First-principles data

crystal  space group  system  functional  remark  result
Sc₃HfZr₂Ni₆  #12  (001) plane strained biaxially by +2%  optB88-vdW  -  density of states within about 0.4 eV of the Fermi level 0.889 states/eV per atom
Ba₂SrZn  #123  -  PET-MAD-S 1.6 (machine-learned potential)  without LO-TO splitting  top optical phonon 99 cm⁻¹
YMnPb  P63/mmc  -  MACE-MPA-0 (machine-learned potential)  -  shear modulus (Hill average) 37.19 GPa; Young's modulus (Hill average) 93.40 GPa; elastic constant C11 137.6 GPa; elastic constant C12 58.12 GPa; elastic constant C13 36.54 GPa; elastic constant C33 73.57 GPa
Cd₂ZnS₂Te  #44  -  vdW-DF2  -  volume 29.3 Å³ per atom